| crystal | space group | theory | result |
|---|---|---|---|
| tetragonal CuHfSiAs | P4/nmm, no. 129 | r2SCAN meta-GGA | rms displacement at 298 K (Hf, c) 0.061 Å; rms displacement at 298 K (Hf, perpendicular to c) 0.060 Å; rms displacement at 298 K (Cu, c) 0.096 Å; rms displacement at 298 K (Cu, perpendicular to c) 0.090 Å; rms displacement at 298 K (Si, c) 0.067 Å; rms displacement at 298 K (Si, perpendicular to c) 0.069 Å |
| monoclinic strontium thulium tantalum oxide (Sr2TmTaO6) | P21/c, no. 14 | r2SCAN meta-GGA | rms displacement at 298 K (Ta, a) 0.054 Å; rms displacement at 298 K (Ta, b) 0.055 Å; rms displacement at 298 K (Ta, c) 0.054 Å; rms displacement at 298 K (O, a) 0.087 Å; rms displacement at 298 K (O, b) 0.091 Å; rms displacement at 298 K (O, c) 0.089 Å |
| trigonal TiCaTeO6 | P-31c, no. 163 | r2SCAN meta-GGA | rms displacement at 298 K (Ca, c) 0.077 Å; rms displacement at 298 K (Ca, perpendicular to c) 0.091 Å; rms displacement at 298 K (Ti, c) 0.100 Å; rms displacement at 298 K (Ti, perpendicular to c) 0.067 Å; rms displacement at 298 K (Te, c) 0.073 Å; rms displacement at 298 K (Te, perpendicular to c) 0.062 Å |
| kyanite-type Al2GeO5 | P-1, no. 2 | r2SCAN meta-GGA | rms displacement at 298 K (O, a) 0.064 Å; rms displacement at 298 K (O, b) 0.065 Å; rms displacement at 298 K (O, c) 0.062 Å |
| monoclinic Fe2F5·2H2O | C2/c, no. 15 | r2SCAN+U | rms displacement at 298 K (Fe, a) 0.086 Å; rms displacement at 298 K (Fe, b) 0.099 Å; rms displacement at 298 K (Fe, c) 0.083 Å; rms displacement at 298 K (O, a) 0.185 Å; rms displacement at 298 K (O, b) 0.115 Å; rms displacement at 298 K (O, c) 0.131 Å |
| K2AsH | Cmcm | r2SCAN+rVV10 | rms displacement at 298 K (K, a) 0.177 Å; rms displacement at 298 K (K, b) 0.171 Å; rms displacement at 298 K (K, c) 0.171 Å; rms displacement at 298 K (As, a) 0.166 Å; rms displacement at 298 K (As, b) 0.154 Å; rms displacement at 298 K (As, c) 0.158 Å |
| monoclinic barium vanadium oxide (Ba8V7O22) | C2/m, no. 12 | r2SCAN+U | rms displacement at 298 K (Ba, a) 0.094 Å; rms displacement at 298 K (Ba, b) 0.101 Å; rms displacement at 298 K (Ba, c) 0.083 Å; rms displacement at 298 K (V, a) 0.072 Å; rms displacement at 298 K (V, b) 0.073 Å; rms displacement at 298 K (V, c) 0.069 Å |
| orthorhombic strontium yttrium sulfide (SrY2S4) | Pnma, no. 62 | r2SCAN meta-GGA | rms displacement at 298 K (Sr, a) 0.111 Å; rms displacement at 298 K (Sr, b) 0.090 Å; rms displacement at 298 K (Sr, c) 0.101 Å; rms displacement at 298 K (Y, a) 0.092 Å; rms displacement at 298 K (Y, b) 0.080 Å; rms displacement at 298 K (Y, c) 0.085 Å |
| rhombohedral barium niobium tungsten oxide (Ba4Nb2WO12) | R3m, no. 160 | r2SCAN meta-GGA | rms displacement at 298 K (O, c) 0.089 Å; rms displacement at 298 K (O, perpendicular to c) 0.094 Å |
| KCoO2 | P4/nmm | r2SCAN+U | rms displacement at 298 K (K, c) 0.126 Å; rms displacement at 298 K (K, perpendicular to c) 0.112 Å; rms displacement at 298 K (Co, c) 0.082 Å; rms displacement at 298 K (Co, perpendicular to c) 0.078 Å; rms displacement at 298 K (O, c) 0.103 Å; rms displacement at 298 K (O, perpendicular to c) 0.099 Å |
| α-GaPO4 | - | r2SCAN meta-GGA | rms displacement at 298 K (Ga, c) 0.081 Å; rms displacement at 298 K (Ga, perpendicular to c) 0.090 Å; rms displacement at 298 K (P, c) 0.079 Å; rms displacement at 298 K (P, perpendicular to c) 0.088 Å; rms displacement at 298 K (O, c) 0.107 Å; rms displacement at 298 K (O, perpendicular to c) 0.117 Å |
| monoclinic zinc cobalt oxide (ZnCoO3) | C2/c, no. 15 | r2SCAN+U | rms displacement at 298 K (O, a) 0.086 Å; rms displacement at 298 K (O, b) 0.078 Å; rms displacement at 298 K (O, c) 0.073 Å |
| Sr3Al2TiO9 | P-3m1 | r2SCAN meta-GGA | rms displacement at 298 K (Sr, c) 0.075 Å; rms displacement at 298 K (Sr, perpendicular to c) 0.075 Å; rms displacement at 298 K (Al, c) 0.059 Å; rms displacement at 298 K (Al, perpendicular to c) 0.060 Å; rms displacement at 298 K (Ti, c) 0.064 Å; rms displacement at 298 K (Ti, perpendicular to c) 0.066 Å |
| orthorhombic uranium tungsten boride (UWB4) | Cmmm, no. 65 | r2SCAN meta-GGA | rms displacement at 298 K (B, a) 0.058 Å; rms displacement at 298 K (B, b) 0.059 Å; rms displacement at 298 K (B, c) 0.064 Å |
| orthorhombic magnesium nickel germanide (MgNiGe) | Pnma, no. 62 | r2SCAN meta-GGA | rms displacement at 298 K (Mg, a) 0.101 Å; rms displacement at 298 K (Mg, b) 0.100 Å; rms displacement at 298 K (Mg, c) 0.099 Å; rms displacement at 298 K (Ni, a) 0.096 Å; rms displacement at 298 K (Ni, b) 0.089 Å; rms displacement at 298 K (Ni, c) 0.083 Å |
| orthorhombic lanthanum titanium sulfide (La2TiS5) | Pnma, no. 62 | r2SCAN meta-GGA | rms displacement at 298 K (La, a) 0.085 Å; rms displacement at 298 K (La, b) 0.071 Å; rms displacement at 298 K (La, c) 0.083 Å; rms displacement at 298 K (Ti, a) 0.078 Å; rms displacement at 298 K (Ti, b) 0.091 Å; rms displacement at 298 K (Ti, c) 0.080 Å |